{"formula": "formation of F⁺ and GaH2 by cleavage of the rearranged molecular ion GaH2F⁺ in the gas phase", "xc": "ωB97M-V//ωB97X-D3(BJ)", "remark": "not checked against measurements", "dissociation energy at 0 K [eV]": 13.78}
{"formula": "(2×1) Si(100) with one chlorine atom chemisorbed on each atom of the surface dimers", "case": "etch step (*Si)2(*SiCl)SnCl + HCl(g) → (*Si)2SnCl2 + *SiHCl (HCl breaking the Sn-Si dimer bond; Sn in place of the reacting Si atom), 1.18 nm² cell", "xc": "r2SCAN+rVV10", "zero-point correction to the activation barrier (from the adsorbed state) [eV]": -0.06, "zero-point correction to the transition-state energy (relative to the separated reactants) [eV]": -0.03, "zero-point correction to the adsorption energy before reaction [eV]": 0.03, "zero-point correction to the reaction energy (from the separated reactants to the product) [eV]": 0.06}
{"formula": "Cu", "sg": "Fm-3m, cubic", "case": "interstitial H paired with Mo substituting for Cu, 108-site supercell, 1.87 Å apart, sharing 4 host neighbours, H beside 5 Cu", "xc": "r2SCAN meta-GGA", "change in the relaxation volume on pairing [Å³]": 0.4, "largest displacement of a host atom [Å]": 0.08, "Bader charge of Mo [e]": 0.57, "shortest Mo-Cu distance [Å]": 2.56, "displacement of Mo off the lattice site [Å]": 0.05, "Bader charge of H [e]": -0.33}
{"formula": "post-abstraction complex for VCl4 + H → VCl3 + HCl (gas phase)", "case": "triplet", "xc": "ωB97X-D3(BJ)", "entropy at 298 K and 1 bar relative to the separated reactants [J/(mol K)]": -74.9, "total Hirshfeld charge on the first reactant's atoms [e]": -0.17, "net spin population on the first reactant's atoms": 1.99}
{"formula": "elementary step CH3CHOH* + * → CH2CHOH* + H* on Mo(110)", "xc": "optB88-vdW//rev-vdW-DF2", "remark": "not checked against measurements", "reaction energy (each species adsorbed separately) [eV]": -0.49}
{"formula": "amorphous InGaZnO4 with a low mass density of 4.75 g cm⁻³", "case": "O atom (bonded to 2 In and 1 Ga; 3.97 Å from the defect) at interstitial H (charge -1; as a hydroxyl; nearest metals Zn at 2.5 Å, In at 2.9 Å, Ga at 3.3 Å, Ga at 3.4 Å and Zn at 3.6 Å)", "xc": "HSE06 on r2SCAN geometries", "remark": "such values missed their lab check; a learned potential made the glass; it may ionize in a larger cell; metals trap two of the electrons, and in HSE06 such forms are almost never as stable as charge +1", "quadrupole coupling C_Q of ¹⁷O [MHz]": 4.93}
{"formula": "gas-phase dissociative electron attachment e⁻ + WCl5(NHMe2) → WCl5⁻ + HNMe2", "xc": "r2SCAN-D4//ωB97X-D3(BJ)", "remark": "not checked against measurements", "thermochemical threshold energy at 0 K [eV]": -1.83}
{"formula": "conversion of singlet distorted octahedral [NbO(NH3)(OH)3(H2O)] to singlet trigonal bipyramidal [NbO(NH3)(OH)3] in aqueous solution", "case": "balanced by liquid water", "xc": "PBE0-D3(BJ)/SMD//B3LYP-D4 with no outer waters", "remark": "not checked against measurements", "standard Gibbs energy change at 25 °C [kJ/mol]": -4.8}
{"formula": "single Mg interstitial in low-density amorphous SiO2", "case": "charge +1, mean over cells' lowest sites", "xc": "r2SCAN meta-GGA", "remark": "this method missed its lab check; the glass is a bond-switching model", "distance from Mg to its nearest atom [Å]": 1.98}
{"formula": "Bi-doped Si (Fd-3m, 9.2×10²⁰ cm⁻³, 1.85 at.% substitutional Bi)", "case": "periodic array of neutral dopants, at the undoped r2SCAN lattice, no spin-orbit coupling", "xc": "LAK on r2SCAN geometries", "remark": "not checked against measurements", "band velocity relative to the undoped band's (corrected for the array's band folding, at the Fermi surface)": 0.98, "spectral weight kept by the unfolded band (at the Fermi surface) [%]": 92, "share of the band on Bi (at the Fermi surface) [%]": 6.1, "share of the band on the replaced atom before doping (at the Fermi surface) [%]": 1.9}
{"formula": "α-cristobalite SiO2(101) with 4.9 ≡Si-OH per nm² (one OH per surface Si bearing it)", "case": "etch step (*CH2)(*O)2SiF + H(g) → (*O)2SiHF + *CH2• (H• breaking the Si-C back bond, from the Si side; CH2 in place of one of the site's O neighbours), 1.63 nm² cell", "xc": "r2SCAN+rVV10", "remark": "not checked against measurements", "adsorption energy before reaction (negative if bound) [eV]": -0.07, "reaction energy (from the separated reactants to the product) [eV]": 0.30}
{"formula": "a-InGaO (In:Ga = 1:1)", "case": "O atom (neighbours Ga at 1.84 Å (which has 4 O), In at 2.08 Å (6 O), In at 2.10 Å (5 O); 2.47 Å from the defect) at an O vacancy (charge 0; the missing O was bonded to 3 In and 1 Ga; nearest metals Ga at 1.7 Å, In at 2.0 Å, In at 2.5 Å, In at 2.7 Å and In at 3.2 Å), 1 eV broadening, energy scale calibrated to ZnO's measured peak", "xc": "r2SCAN with a full core hole", "remark": "not checked against measurements; a learned potential made the glass; it may ionize in a larger cell", "peak cross-section of the O K-edge absorption (1st of 3 peaks) [Mb]": 0.89, "peak cross-section of the O K-edge absorption (2nd of 3 peaks) [Mb]": 0.69, "peak cross-section of the O K-edge absorption (3rd of 3 peaks) [Mb]": 1.00}
{"formula": "an adlayer of chd on Ru(10-11)", "case": "0.93 nm² cell, chd: 1,3-cyclohexadiene", "xc": "rev-vdW-DF2", "remark": "at best metastable in rev-vdW-DF2", "work function (1.1 per nm²) [eV]": 4.09, "mean Bader charge per adsorbate (1.1 per nm²) [e]": -0.47}
{"formula": "BN(C(CH3)(NCH3))(CH3)(ads) on Ir(111)", "xc": "RPBE//rev-vdW-DF2", "remark": "the same calculation in rev-vdW-DF2 missed its lab check", "formation energy (against BH3(g), NH3(g), CH4(g) and H2(g)) [eV]": 2.64}
{"formula": "F–Pb pair (neutral atoms, isolated)", "case": "lowest electronic state found, relative to the separate atoms", "xc": "scalar-relativistic PBE0", "remark": "not checked against measurements", "interaction energy (0.25 Å apart) [eV]": 7156.4, "interaction energy (0.3 Å apart) [eV]": 4611.8, "interaction energy (0.35 Å apart) [eV]": 3114.1, "interaction energy (0.4 Å apart) [eV]": 2186.7, "interaction energy (0.45 Å apart) [eV]": 1576.2, "interaction energy (0.5 Å apart) [eV]": 1154.7}
{"formula": "gaseous Zr(vinyl)(OMe)3", "case": "name: trimethoxo(vinyl)zirconium", "xc": "r2SCAN-D4//ωB97X-D3(BJ)", "remark": "not checked against measurements", "vertical ionization energy [eV]": 8.40, "adiabatic ionization energy [eV]": 7.74}
{"formula": "adsorbed Sn cluster of size n = 4 on W(110)", "case": "unreacted with the surface", "xc": "r2SCAN+rVV10", "remark": "this method missed its lab check", "energy of the heaped or upright form less the flat-lying form [eV]": 1.67}
{"formula": "CsCl-type TiRe", "case": "r2SCAN structure", "xc": "r2SCAN with spin–orbit coupling", "product ρλ of resistivity and mean free path (constant mean free path) [×10⁻¹⁶ Ω m²]": 6.65}
{"formula": "wurtzite AlN", "sg": "P63mc, hexagonal", "case": "C replacing N adjacent to a vacancy on the N sublattice, charge +1, spin 1/2, about Cs symmetry, nucleus: Al with 4 N at 1.87 to 1.91 Å, 2.98 Å from the atom with the most spin, mean of 2 alike", "xc": "PBEsol on HSE06 geometries", "remark": "the sign means little, as η is near 1", "quadrupole coupling eQVzz/h of ²⁷Al [MHz]": -2.95}
{"formula": "non-crystalline Al2O3 with 7.2 surface OH groups per square nanometer", "case": "reaction triazole* → triazole at a full inhibitor layer of 1,2,4-triazole (bound by triazole + OH* → C2H2N3* + H2O; 2.7 per nm²), 1.11 nm² cell", "xc": "transition-state theory on r2SCAN+rVV10", "remark": "this method missed its lab check on layers' densities and losses; one patch of a glass that a learned potential made; the saddle may be that of another motion; the slab has a lower form", "Arrhenius activation energy of the forward reaction (250 °C) [eV]": 0.82, "log10 of the prefactor of the forward reaction in s⁻¹ (250 °C)": 13.7, "log10 of the rate constant of the forward reaction in s⁻¹ (250 °C)": 5.8, "log10 of the reverse rate constant in s⁻¹ (250 °C)": 10.6}
{"formula": "gaseous RuCpCl(CO)", "case": "name: carbonylchloro(cyclopentadienyl)ruthenium", "xc": "ωB97M-V//ωB97X-D3(BJ)", "change in the cation's energy on relaxing from the neutral's geometry [eV]": -0.30, "change in the anion's energy on relaxing from the neutral's geometry [eV]": -0.32}
{"formula": "bare InP(110)", "case": "S atom (bonded to H and C, and to In of the surface) of intact adsorbed EtSH, coverage 0.68 per nm²", "xc": "HSE06 ΔSCF on r2SCAN+rVV10 geometries", "remark": "its lab check passed, but had no case like this", "core-level S 2p3/2 binding energy (from the vacuum level of the adsorbate-free surface, calibrated to one measured line) [eV]": 168.69}
{"formula": "Pca2₁ ZrO2 with 3.12% Ba on cation sites, compensated by vacancies on 1.56% of O sites", "case": "(111) film at -3% biaxial strain, one quasi-random Zr31BaO63 cell, lowest unconstrained path found for polarization reversal in 32 formula units", "xc": "r2SCAN meta-GGA", "remark": "not checked against measurements", "switching barrier [meV per formula unit]": 18.7}
{"formula": "Na–Pb pair (neutral atoms, isolated)", "case": "lowest electronic state found, the interaction energy over the bare nuclei's repulsion", "xc": "scalar-relativistic r2SCAN", "remark": "not checked against measurements", "screening function (0.25 Å apart)": 0.166, "screening function (0.3 Å apart)": 0.128, "screening function (0.35 Å apart)": 0.101, "screening function (0.4 Å apart)": 0.0810, "screening function (0.45 Å apart)": 0.0654, "screening function (0.5 Å apart)": 0.0530}